Computed values

According to r2SCAN, Sr$_{2}$Mg$_{5}$Zn$_{4}$ (#12) has a hyperbolic bandwidth of 0.00 eV and an average interband contribution to Im(ε) in the 800–2500 nm range of 39.

According to r2SCAN, Pd5AuTe (palladium gold telluride) (P4/mmm, no. 123) has a hyperbolic bandwidth of 0.00 eV and an average interband contribution to Im(ε) in the 800–2500 nm range of 39.

At the r2SCAN level, Sr$_{2}$Cu$_{6}$Al$_{3}$ (#167) shows a hyperbolic bandwidth of 0.00 eV and an average interband contribution to Im(ε) in the 800–2500 nm range of 47.

According to r2SCAN, ScMg3Au2 (Pmc21) has a hyperbolic bandwidth of 0.00 eV and an average interband contribution to Im(ε) in the 800–2500 nm range of 48.